Computed values

1. the gas-phase dissociation GeClI2⁻ → GeI2⁻ + Cl: ωB97M-V//ωB97X-D3(BJ) (remark: not checked against measurements) E_diss at 0 K 4.13 eV